Computed values

When Cu3S3Sb in P213, no. 198 is calculated with r²SCAN+rVV10, the formation enthalpy is -0.21 eV atom⁻¹. Experiment gives Cu3S3Sb (phase not stated) a formation enthalpy of -189.3 kJ/mol (298 K, EMF). When Sb3Sc7Te6 in P-31m, no. 162 is calculated with r²SCAN+rVV10, the formation enthalpy is -1.32 eV atom⁻¹.